Within harmonic transition-state theory on RPBE//rev-vdW-DF2, the reaction Co(iPr-dad)2* → Co(CH3CH(CH3)NCHCNCH(CH3)CH3)(iPr-dad)* + H* on Co/Si-terminated CoSi(100) precovered with 0.6 iPr-dad per nm² (1.56 nm² cell, iPr-dad: 1,4-diisopropyl-1,4-diazabutadiene) (remark: may be too fast, as any rise to the separated fragments isn't counted; the reactant is unbound in this method, so this means little) is found to have a log10 of the forward rate constant in s⁻¹ (200 °C) of 9.3, a log10 of the forward rate constant in s⁻¹ (300 °C) of 10.0 and a log10 of the forward rate constant in s⁻¹ (400 °C) of 10.5.

*SiH$_{2}$I$_{2}$ → *SiHI$_{2}$ + *H on Mo$_{5}$Si$_{3}$(110) (Si-terminated) was studied in harmonic transition-state theory on optB88-vdW//rev-vdW-DF2 (remark: the same calculation in rev-vdW-DF2 missed its lab check on barriers; it probably has a faster way to split; further bonds break past the saddle), where its log10 of the forward rate constant in s⁻¹ (200 °C) equals 4.8, its log10 of the forward rate constant in s⁻¹ (300 °C) equals 6.2, its log10 of the forward rate constant in s⁻¹ (400 °C) equals 7.3, its log10 of the backward rate constant in s⁻¹ (300 °C, per site at unit coverages) equals 2.1 and its log10 of the reaction probability per collision from the gas (300 °C) equals 0.0.

Within harmonic transition-state theory on r2SCAN+rVV10//rev-vdW-DF2, the surface reaction SiClI(a) → SiCl(a) + I(a) on the Si termination of HfSi(210) (unit cell axes b < c < a) (remark: the same calculation in rev-vdW-DF2 missed its lab check on barriers) is found to have a log10 of the forward rate constant in s⁻¹ (200 °C) of 10.7, a log10 of the forward rate constant in s⁻¹ (300 °C) of 11.1, a log10 of the forward rate constant in s⁻¹ (400 °C) of 11.3 and a log10 of the backward rate constant in s⁻¹ (300 °C, per site at unit coverages) of 9.9.

Within harmonic transition-state theory on rev-vdW-DF2, the decomposition of surface-bound CH$_{3}$C(CH$_{2}$)NH$_{2}$ to surface-bound CH$_{3}$C(CH)NH$_{2}$ and hydrogen adatom on Pt(111) (remark: this method missed its lab check on barriers) is found to have a log10 of the forward rate constant in s⁻¹ (200 °C) of 5.0, a log10 of the forward rate constant in s⁻¹ (300 °C) of 6.4, a log10 of the forward rate constant in s⁻¹ (400 °C) of 7.5, a log10 of the backward rate constant in s⁻¹ (300 °C, per site at unit coverages) of 6.2 and a log10 of the reaction probability per collision from the gas (300 °C) of 0.0.